{"formula": "demicheleite-(I) (BiSI)", "case": "(010) facet, 8.4 Å film", "xc": "MACE-MPA-0 (machine-learned potential)", "surface energy [J/m²]": 0.2}
{"formula": "SiO2", "sg": "Pna21", "case": "(100) surface, 10.3 Å film", "xc": "MACE-MPA-0 (machine-learned potential)", "surface energy [J/m²]": 1.8, "experiment": "SiO2 (amorphous): mean surface energy 0.26 J/m² (296 K, total surface energy, anhydrous, heat of solution)"}
{"formula": "WNi(110) slab", "sg": "P4/mmm", "case": "9.4 Å film", "xc": "PET-OMat-S (machine-learned potential)", "surface energy [J/m²]": 2.7}
{"formula": "BaMgC2O6", "sg": "R-3m", "case": "(11-20) surface, 5.1 Å film", "xc": "PET-MAD-S 1.6+D3(BJ) (machine-learned potential)", "surface energy [J/m²]": 1.0}
{"formula": "InGaAl₂P₄(010) slab", "sg": "Cm", "case": "9.8 Å film", "xc": "DFT-PBE", "remark": "doubtful: it includes the strain energy of another functional's geometry", "surface energy [J/m²]": 0.8}
{"formula": "NbO₂(100) slab", "sg": "C2/m", "case": "6.2 Å film", "xc": "CHGNet 0.3.0 (machine-learned potential)", "surface energy [J/m²]": 0.9}
{"formula": "PtPdSi₂(010) slab", "sg": "P2₁/m", "case": "5.4 Å film", "xc": "PET-OMat-S (machine-learned potential)", "surface energy [J/m²]": 1.3}
{"formula": "HfZrO₄(010) slab", "sg": "Pc", "case": "15.7 Å film", "xc": "revTPSS", "remark": "doubtful: it includes the strain energy of another functional's geometry", "surface energy [J/m²]": 1.5}
{"formula": "LiAgF₄(001) slab", "sg": "P2₁/c", "case": "4.0 Å film", "xc": "SevenNet-l3i5 (machine-learned potential)", "surface energy [J/m²]": 0.2}
{"formula": "In5As2Sb3", "sg": "I-4m2", "case": "(100) surface, 6.9 Å film", "xc": "DFT-PBE", "surface energy [J/m²]": 0.4}
{"formula": "clinopyroxene MgGeO₃(001) slab", "sg": "C2/c", "case": "5.1 Å film", "xc": "PET-MAD-S 1.6 (machine-learned potential)", "surface energy [J/m²]": 1.3}
{"formula": "Ta₂VN₃(101̄1) slab", "sg": "P6̄2m", "case": "9.6 Å film", "xc": "DFT-r2SCAN", "remark": "doubtful: it includes the strain energy of another functional's geometry", "surface energy [J/m²]": 2.5}
{"formula": "orthorhombic RuB₂(100) slab", "case": "4.3 Å film", "xc": "PET-MAD-S 1.6 (machine-learned potential)", "surface energy [J/m²]": 2.9}
{"formula": "NbMn(101̄0) slab", "sg": "R3̄m", "case": "5.2 Å film", "xc": "DFT-PBE", "remark": "doubtful", "surface energy [J/m²]": 1.6}
{"formula": "Al₂MnCu(110) slab", "sg": "P4/mmm", "case": "6.0 Å film", "xc": "DFT-PBE", "surface energy [J/m²]": 1.5}
{"formula": "InSb(001) slab", "sg": "Pa3̄", "case": "11.9 Å film", "xc": "DFT-PBE", "remark": "doubtful: it includes the strain energy of another functional's geometry", "surface energy [J/m²]": 0.3}
{"formula": "columbite-type SnO₂(001) slab", "case": "5.2 Å film", "xc": "DFT (LDA)", "surface energy [J/m²]": 1.7}
{"formula": "KSr₂AsI₂(112̄0) slab", "sg": "P6̄m2", "case": "9.0 Å film", "xc": "RPBE+D3", "remark": "doubtful: it includes the strain energy of another functional's geometry", "surface energy [J/m²]": 0.5}
{"formula": "Rb₂LiRhCl₆(101̄0) slab", "sg": "P3̄m1", "case": "11.9 Å film", "xc": "DFT-PBEsol", "surface energy [J/m²]": 0.1}
{"formula": "AuCuSb₂(101̄0) slab", "sg": "P3̄m1", "case": "7.4 Å film", "xc": "PET-OMat-S (machine-learned potential)", "surface energy [J/m²]": 0.3}
{"formula": "NaTaO₃(112̄0) slab", "sg": "R3c", "case": "11.0 Å film", "xc": "DFT-r2SCAN", "surface energy [J/m²]": 1.2}
{"formula": "rhombohedral Al₄C₃(112̄0) slab", "case": "8.3 Å film", "xc": "WC", "remark": "doubtful: it includes the strain energy of another functional's geometry", "surface energy [J/m²]": 2.1}
{"formula": "Ni₂TlS₂(101) slab", "sg": "I4/mmm", "case": "7.1 Å film", "xc": "DFT (LDA)", "remark": "doubtful: it includes the strain energy of another functional's geometry", "surface energy [J/m²]": 0.6}
{"formula": "Cs₂PtH₃F₃(110) slab", "sg": "Fmm2", "case": "9.3 Å film", "xc": "PET-MAD-S 1.6 (machine-learned potential)", "surface energy [J/m²]": 0.2}
{"formula": "Pb₂SeTe(010) slab", "sg": "Pmc2₁", "case": "22.6 Å film", "xc": "DFT-PBEsol", "surface energy [J/m²]": 0.3}
{"formula": "B8 AlAs(112̄0) slab", "case": "7.5 Å film", "xc": "PET-OMat-S (machine-learned potential)", "surface energy [J/m²]": 0.2}
{"formula": "PdNiSi2", "sg": "P21", "case": "(100) surface, 4.5 Å film", "xc": "DFT-PBEsol", "surface energy [J/m²]": 1.0}
{"formula": "HfTaNbC₃(110) slab", "sg": "I4mm", "case": "9.1 Å film", "xc": "MACE-MPA-0 (machine-learned potential)", "surface energy [J/m²]": 1.8}
{"formula": "CdHgSSe(112̄0) slab", "sg": "R3m", "case": "8.6 Å film", "xc": "DFT-PBE", "surface energy [J/m²]": 0.2}
{"formula": "Ta₂Nb₂C₃(112̄0) slab", "sg": "R3m", "case": "7.8 Å film", "xc": "DFT-PBEsol", "surface energy [J/m²]": 3.6}
{"formula": "Al₅PAs₄(100) slab", "sg": "Imm2", "case": "8.0 Å film", "xc": "DFT-PBE", "surface energy [J/m²]": 0.7}
{"formula": "zinc-blende TiC(110) slab", "case": "8.3 Å film", "xc": "PET-OMAD-S (machine-learned potential)", "surface energy [J/m²]": 2.0, "experiment": "TiC (Fm-3m): mean surface energy 1.19 J/m² (polycrystal)"}